DFT results

CsK2TaTe4 (I-42m) / r2SCAN+rVV10 / volume: 40.8 Å³ per atom
Ir₂Co₃Ca₂B₄ (Fmmm) / r²SCAN / states at Fermi level with spin-orbit coupling: 0.53 per eV per atom / cohesive energy with spin-orbit coupling: 5.47 eV/atom
Sn₂NiBaGe (I4mm) / r²SCAN / nearest neighbours (Ni–Ge): 2.38 Å / nearest neighbours (Ni–Sn): 2.61 Å / nearest neighbours (Ba–Ge): 3.42 Å
C₁₇H₁₃BrClNO (P1̄) / r2SCAN+rVV10 / nearest neighbours (H–N): 1.02 Å / nearest neighbours (H–O): 1.02 Å / nearest neighbours (C–H): 1.08 Å / nearest neighbours (C–O): 1.35 Å / nearest neighbours (C–C): 1.36 Å / nearest neighbours (C–Cl): 1.74 Å